| Crystal | Symmetry | Theory | Density [g/cm³] | Energy above competing phases [meV/atom] | Cohesive energy [eV/atom] | measured |
|---|---|---|---|---|---|---|
| Rb2Te | No. 194 | r2SCAN | 3.86 | 31 | 2.43 | Rb2Te (phase not stated): density = 3.62 g/cm³ (pycnometric) |